First-principles data

According to DFT-HSE06, barium lead titanium oxide (Ba2PbTiO6) (Fm-3m, cubic) has a calculated electronic band gap of 2.95 eV.
According to r²SCAN+U, lead vanadium oxide (PbVO3) (P21/m, monoclinic) has a calculated electronic band gap of 1.79 eV.